Computed values

According to BEEF-vdW, Ba2SbZnN (P4/mmm) has a ΔHf of -0.4 eV atom⁻¹. At the DFT (r2SCAN) level, AgS2 (Pa-3) shows a unit cell dimension a of 6.192 Å, a crystal density of 4.812 g cm⁻³ and a mean NN distance of 2.215 Å. Experimentally, unstrained BaO (halite type, Fm-3m) has a density of 6.02 g/cm³. According to DFT (r2SCAN), B8 BaO (ε_biax = -1% in the (10-10) plane) has a lattice constant c of 6.549 Å, a crystal density of 6.272 g cm⁻³, a mean NN distance of 2.721 Å, a min. O–1NN distance of 2.721 Å, a maximum first-shell bond length around oxygen of 2.747 Å and a strain component in the direction normal to (10-10) of 0.896 %. According to DFT (r2SCAN), Sn5Pb3Si2 (Cm) (on the lattice of Sn5Ge3Si2) has a N(E) within ~0.2 eV of EF of 0.050 states/eV per atom.